Simulation summary

Compound & Case & Method & Remark & Result \\
\hline
the reaction N2H4* → 2 NH2* on Ru(0001) precovered with 1.9 (Cp) per nm² & 1.59 nm² cell & harmonic transition-state theory on RPBE//rev-vdW-DF2 & - & log10 of the forward rate coefficient in s⁻¹ at 200 °C 11.6; log10 of the forward rate coefficient in s⁻¹ at 300 °C 11.9; log10 of the forward rate coefficient in s⁻¹ at 400 °C 12.1; log10 of the reverse rate coefficient in s⁻¹ per surface site at 300 °C, for unit coverages of the reacting species -5.1 \\
elementary step MoO2I2* + Si* → MoO2I* + SiI* on Mo(110) & - & harmonic transition-state theory on r2SCAN+rVV10//rev-vdW-DF2 & the same calculation in rev-vdW-DF2 missed its lab check on barriers & log10 of the forward rate coefficient in s⁻¹ per surface site at 200 °C, for unit coverages of the reactants -3.3; log10 of the forward rate coefficient in s⁻¹ per surface site at 300 °C, for unit coverages of the reactants -0.4; log10 of the forward rate coefficient in s⁻¹ per surface site at 400 °C, for unit coverages of the reactants 1.6 \\